DFT results

monoclinic GeCu$_{2}$O$_{4}$ [C2/c], B replacing Ge (B$_\text{Ge}$), 1 in 4
functional: DFT-HSE06
remark: doubtful
total magnetic moment per cell: 0.000 Bohr magnetons
largest atomic spin magnetic moment: 0.712 Bohr magnetons

Li8PtO6 [R-3], N substituting for O, 16.7% N
functional: rMS-RPBEl
total magnetic moment per cell: 1 Bohr magnetons
largest atomic spin magnetic moment: 0.478 Bohr magnetons

monoclinic NbTaY$_{6}$O$_{14}$ [C2/m], neutral Y vacancy (V$_\text{Y}$) (site 3 of 3), 44-atom cell
functional: WC
total magnetic moment per cell: 3 Bohr magnetons
largest atomic spin magnetic moment: 0.729 Bohr magnetons

trigonal Al$_{2}$GaPSb$_{2}$ [P3m1], S replacing P (S$_\text{P}$) (next to 3 Al and 1 Ga), 1 in 6
functional: r2SCAN+D3(BJ)
remark: doubtful
total magnetic moment per cell: 0.375 Bohr magnetons
largest atomic spin magnetic moment: 0.037 Bohr magnetons

stannite SnZnAg$_{2}$S$_{4}$, Cr replacing Sn (Cr$_\text{Sn}$), 1 in 4
functional: DFT-r2SCAN
total magnetic moment per cell: 2.002 Bohr magnetons
largest atomic spin magnetic moment: 2.289 Bohr magnetons

monoclinic TaMg$_{2}$N$_{3}$ [C2/c], Si replacing N (Si$_\text{N}$) (next to 3 Mg and 2 Ta), 1 in 24
functional: HLE16
total magnetic moment per cell: 1.002 Bohr magnetons
largest atomic spin magnetic moment: 0.294 Bohr magnetons

monoclinic Co$_{3}$C$_{2}$Se$_{2}$O$_{10}$ [C2/m], neutral Co-on-Se antisite defect (Co$_\text{Se}$), 34-atom cell
functional: DFT-r2SCAN
remark: doubtful: the moment doesn't fit the electron count, so bands are partly filled on this k-mesh
total magnetic moment per cell: 21.5 Bohr magnetons
largest atomic spin magnetic moment: 2.717 Bohr magnetons

rhombohedral Zn$_{4}$RbP$_{3}$ [R$\bar{3}$m], neutral P vacancy (V$_\text{P}$) (4-fold site), 32-atom cell
functional: DFT-HSE06
remark: doubtful
total magnetic moment per cell: 0.500 Bohr magnetons
largest atomic spin magnetic moment: 0.045 Bohr magnetons

SnS2 [I41/amd], Rh substituting for Sn, 1 in 8
functional: DFT-r2SCAN
remark: doubtful
total magnetic moment per cell: 0.240 Bohr magnetons
largest atomic spin magnetic moment: 0.020 Bohr magnetons

Rb2PdF2Cl2 [Cmmm], neutral Pd interstitial, 28-atom cell
functional: DFT-PBEsol
remark: doubtful: the moment doesn't fit the electron count, so bands are partly filled on this k-mesh
total magnetic moment per cell: 0.667 Bohr magnetons
largest atomic spin magnetic moment: 0.208 Bohr magnetons

wadsleyite (Mg$_{2}$SiO$_{4}$) [Imma], B replacing Si (B$_\text{Si}$), 1 in 4
functional: r2SCAN-L
total magnetic moment per cell: 1 Bohr magnetons
largest atomic spin magnetic moment: 0.555 Bohr magnetons

tetragonal ZrSiO$_{4}$ [I4$_{1}$/amd], Cd replacing Zr (Cd$_\text{Zr}$), 1 in 6
functional: DFT-r2SCAN
remark: doubtful: the moment doesn't fit the electron count, so bands are partly filled on this k-mesh
total magnetic moment per cell: 1.875 Bohr magnetons
largest atomic spin magnetic moment: 0.145 Bohr magnetons

tetragonal CaBa$_{4}$F$_{10}$ [I4/m], neutral Ba vacancy (V$_\text{Ba}$), 30-atom cell
functional: DFT-r2SCAN
total magnetic moment per cell: 2 Bohr magnetons
largest atomic spin magnetic moment: 0.506 Bohr magnetons

rhombohedral RuLaBa$_{2}$O$_{6}$ [R$\bar{3}$], Ta replacing Ba (Ta$_\text{Ba}$), 1 in 6
functional: DFT-PBEsol
remark: doubtful: the cell isn't fully relaxed
total magnetic moment per cell: 5.997 Bohr magnetons
largest atomic spin magnetic moment: 1.674 Bohr magnetons

trigonal Eu$_{2}$O$_{2}$S [P$\bar{3}$m1], neutral Cu interstitial (Cu$_\text{i}$), 30-atom cell
functional: DFT-HSE06
total magnetic moment per cell: 73 Bohr magnetons
largest atomic spin magnetic moment: 6.056 Bohr magnetons

hexagonal AlLa$_{3}$BeS$_{7}$ [P6$_{3}$], Ge replacing Al (Ge$_\text{Al}$), 1 in 4
functional: DFT-r2SCAN
total magnetic moment per cell: 1 Bohr magnetons
largest atomic spin magnetic moment: 0.221 Bohr magnetons